Calculated properties

We ran HSE06 hybrid DFT on orthorhombic Au2Cs3I (space group Immm) and found that its distance from Cs to its farthest first-shell neighbor is 3.873 angstrom.

When triclinic CuCs3F6 (space group P-1) is calculated with HSE06 hybrid DFT, the distance from Cs to its farthest first-shell neighbor is 3.361 angstrom.

We ran r2SCAN meta-GGA on monoclinic CuAuCs4As2 (space group C2/m) (pressurized to 2 GPa) and found that its distance from Cs to its farthest first-shell neighbor is 4.210 angstrom and its relative volume change is -8.588 %.

We ran r2SCAN meta-GGA on monoclinic AlCsS2 (space group C2/c) (under uniaxial strain of +2.4% in the [010] direction) and found that its distance from Cs to its farthest first-shell neighbor is 3.809 angstrom and its mean transverse normal strain is -0.560 %.

When orthorhombic CoCsS2 (space group Immm) (under uniaxial strain of -1.2% in the [001] direction) is calculated with r2SCAN meta-GGA, the distance from Cs to its farthest first-shell neighbor is 4.363 angstrom and the mean transverse normal strain is 0.237 %.